DFT results

The (102) surface of Y7RhV8O32 (I-4) was studied in r2SCAN meta-GGA (remark: may be polar), where its γ_surf equals 0.92 J/m².
A neutral Al vacancy in GaAlN2 (Pna21) (Al-rich) was studied in r2SCAN meta-GGA, where its ΔE_f equals 9.50 eV.
Within r2SCAN meta-GGA, Y3C (Immm) is found to have a maximum local magnetic moment of 0.21 μ_B, a volume magnetization μ_0M of 0.00 T, an absolute value of the spin polarization at E_F of 0.00 % and a ferromagnetic stabilization energy relative to the lowest competing magnetic order of -37 meV per magnetic atom.
Within r2SCAN meta-GGA, TlNi₂Se₂ (I4/mmm) is found to have a maximum local magnetic moment of 0.78 μ_B, a volume magnetization μ_0M of 0.00 T, an absolute value of the spin polarization at E_F of 0.00 % and a ferromagnetic stabilization energy relative to the lowest competing magnetic order of -9 meV per magnetic atom.
Cu₂BeSnTe₄ (I-4) was studied in HSEsol, where its calculated minimum direct band gap equals 1.09 eV, its calculated density equals 6.04 g cm⁻³ and its decomposition energy (negative if stable) equals -6 meV atom⁻¹.
Within r²SCAN+U, the (10-1) surface of Co2V2O7 (P21/c) is found to have an anion-site hydrogen adsorption energy ΔE_ads of -0.45 eV.
MnAl₃ (P-1) was studied in r2SCAN meta-GGA, where its mean atomic volume equals 15.3 Å3/atom.
Within r2SCAN meta-GGA, HgGe2O5 (P-1) is found to have a calculated energy band gap of 1.58 eV.